First-principles data

1. the reaction SiI2OC(CH3)(CHC(CH3)(O))* → acac* + SiI2* on Co/Si-terminated CoSi(100), acac: acetylacetonate: optB88-vdW//rev-vdW-DF2 (remark: not checked against measurements; an adsorbate has partly split) reaction energy with each species adsorbed separately -0.02 eV
2. bare molybdenum(110), reaction [C5H7O2]* + Mo(NtBu)2(NMe2)2 → NMe2* + [C5H7O2]Mo(NtBu)2(NMe2)* (Mo(NtBu)2(NMe2)2 = bis(tert-butylimido)bis(dimethylamido)molybdenum) at a full inhibitor layer of acetylacetone (enol) (bound by Hacac → C5H7O2* + ½ H2; 3.3 per nm²), 1.54 nm² cell, gas at 10 Pa: transition-state theory on rev-vdW-DF2//r²SCAN+rVV10 (remark: not checked against measurements; from a constrained structure, not a true saddle; with estimated vibrations) kB T² d ln k/dT for the reaction from the adsorbed state at 250 °C 4.52 eV, log10(k/s⁻¹) from the adsorbed state at 250 °C -34.0, log10 γ (γ = reaction probability per collision) at 250 °C -48.6
3. amorphous 1:1:4 indium-gallium-zinc oxide, Ga atom (bonded to 4 O; to 5 O without the defect; 2.28 Å from the defect) at an O vacancy (charge +2; the missing O was bonded to 1 In, 1 Ga and 2 Zn; nearest metals Zn at 1.7 Å, Zn at 2.1 Å, Ga at 2.3 Å, In at 2.7 Å and Zn at 3.1 Å): HSE06 on r²SCAN geometries (remark: such values missed their lab check; a learned potential made the glass; the sign means little, as η is near 1) ⁷¹Ga NMR quadrupolar coupling parameter C_Q -21.7 MHz
4. gas-phase electron-impact dissociative ionization NiCl2(NH3) + e⁻ → NH3⁺ + NiCl2 + 2e⁻: ωB97M-V//ωB97X-D3(BJ) (remark: not checked against measurements) thermochemical threshold at 0 K 11.30 eV
5. NEt3 adsorbed on β-Si3N4(0001) with 6.0 NH2 and 6.0 NH per nm², coverage 0.67 per nm², intact: r²SCAN+rVV10 net charge of the adsorbed species by Bader partitioning 0.00 e, vacuum energy level shift on adsorption -0.16 eV
6. antipolar orthorhombic Pbca Hf0.5Zr0.5O2 with 1.56% uncompensated O vacancies on the O sites, stress-free, one quasi-random Hf16Zr16O63 cell: r²SCAN (remark: not checked against measurements) min(apc, bpc, cpc) 5.026 angstrom, pseudocubic lattice parameter bpc, with apc ≤ bpc ≤ cpc 5.072 angstrom, longest pseudocubic lattice constant 5.249 angstrom
7. methylated amorphous SiO2 (a model of SiOCH), with 2.8 Si-CH3 and 1.4 OH per nm², dicarbonyl(cyclopentadienyl)(ethyl)ruthenium adsorbed on a full inhibitor layer of acetic acid (bound by AcOH + OH* → C2H3O2* + H2O; 0.7 per nm²), 1.45 nm² cell: ωB97M-V//r²SCAN+rVV10 (remark: not checked against measurements; one patch of a glass that a learned potential made; the slab may have a lower form) energy of molecular adsorption, with negative values meaning bound -0.63 eV
8. perovskite CaTiO3 with 4 Hf for Ti in 8 formula units, one quasi-random cell, stress-free, space group P1, pseudocubic axes a ≤ b ≤ c: GGA-PBEsol (remark: not checked against measurements; the cell is polar, so this may be a frozen ferroelectric's response; includes local shifts around the defects) point-charge polarization with formal ionic charges 8.0 μC/cm2
9. 4H-SiC, point defect Sn_C, 4H polytype, hexagonal (h) C site, charge +1, 1 unpaired electron, no free-carrier scattering, 1e20 defects/cm³, 300 K, relaxation-time approximation: r²SCAN + T-matrix and Boltzmann transport (remark: this method missed its lab check on dopants that give free carriers; the defect's scattering is probably a little low; leaves out scattering by the defect's spin or reorientation; rough, as its electronic state depends on the k-points) frequency below which phonons carry 50% of the heat 2.4 THz, phonon mean free path ℓ at which the normalised accumulated κ is 50% 750 nm
10. amorphous HfO2 with 6.7 OH per 100 Å² of surface, reaction [C4H10O3P]H* + Ru(EtCp)2 → [C4H10O3P]Ru(EtCp)* + EtCpH (Ru(EtCp)2 = bis(ethylcyclopentadienyl)ruthenium) at a full inhibitor layer of butylphosphonic acid (bound by BuPO3H2 + OH* → PC4H10O3* + H2O; 3.3 per nm²), 1.19 nm² cell: rev-vdW-DF2//r²SCAN+rVV10 (remark: not checked against measurements; one patch of a glass that a learned potential made) reaction energy to the adsorbed products, relative to the separated reactants 1.07 eV, reaction energy between isolated reactants and isolated products 1.86 eV
11. gaseous InH(NEt2)⁻, singlet, anion of: (diethylamido)hydridoindium: ωB97X-D3(BJ) center–ligand internuclear distance R(In–H) 1.892 angstrom, In–N interatomic distance 2.152 angstrom, angle subtended at In by H and N 92 °
12. aqueous [Zn(C10H12N2O8)]²⁻, distorted octahedral, singlet, ligand bound by 2 amine N and 4 carboxyl O; ligand, in any protonation state: ethylenediaminetetraacetate: B3LYP-D4/C-PCM with no outer waters shortest Zn–O(carboxyl) bond length 2.083 angstrom, maximum bond length d(Zn–O) to the ligand's carboxyl oxygen 2.122 angstrom, r(Zn–N_amine) 2.220 angstrom
13. gas-phase dissociative electron attachment e⁻ + TeMe(SH) → Te(SH) + CH3⁻: ωB97M-V//ωB97X-D3(BJ) (remark: not checked against measurements) thermochemical threshold at 0 K 2.12 eV
14. the first transition state in the aqueous cleavage of the Sn-O bond of Sn(OH)3-OSn(OH)3 (a cluster model of SnO2) by H2O2 (keeping its O-O bond), 3 further explicit waters, etchant at 1 mol/L, a path on which the metal first binds the new group; at this point: Sn-O forms: ωB97M-V/SMD//B3LYP-D4 Wiberg bond index of the Sn–O bond to the leaving group 0.43, partial charge on the central Sn from IAO population analysis 1.99 e, partial charge on the leaving oxygen from intrinsic atomic orbital analysis -0.85 e
15. C-doped asymmetric Σ75 (3 -4 0)/(2 -11 10) grain boundary (52.2°) in CsCl-type NiAl, lowest arrangement found, 1.63 solute atoms per nm²: RPBE (remark: not checked against measurements; the solute changed the boundary's structure) average ΔE_seg per solute relative to the lowest-energy bulk site in NiAl (negative values favor segregation) -1.66 eV
16. NiZrSi (space group Pnma, No. 62), r2SCAN structure, axes b < a < c: PBEsol + Boltzmann transport with a constant relaxation time (remark: the same calculation in r2SCAN missed its lab check on Hall coefficients for a constant mean free path) initial slope dρ_H/dB of the ordinary Hall resistivity for B ∥ a at 295 K (negative if electron-like) -79.3 ×10⁻¹⁰ m³/C, weak-field ordinary Hall coefficient at 295 K with the magnetic field along the b axis 11.5 ×10⁻¹⁰ m³/C, low-field ordinary Hall coefficient RH at 295 K for B ∥ c 58.0 ×10⁻¹⁰ m³/C, orientation-averaged normal Hall coefficient at 295 K (low field, negative for n-type conduction) -3.28 ×10⁻¹⁰ m³/C